MgCp2 adsorbed on fluorinated monoclinic ZrO2(-111), with 18.0 F per nm², coverage 0.75 per nm², intact / rev-vdW-DF2//r2SCAN+rVV10 (remark: not checked against measurements; partly dissociated, with a bond stretched by over 18%; the surface is metastable, as it has a lower form; a bond of the surface opens) / adsorption energy (negative if bound) -0.74 eV